At the r2SCAN meta-GGA level, rock salt YN (+2.4% shear deformation between [001] and [110]) shows an energy relative to the unstrained cell of 3.468 meV/atom and a shear stress of 3.156 GPa.